{"compound": "CdMn2WO6", "space_group": "P-1", "method": "r2SCAN+U+rVV10", "elastic shear modulus [GPa]": 42, "Young's modulus of elasticity [GPa]": 114}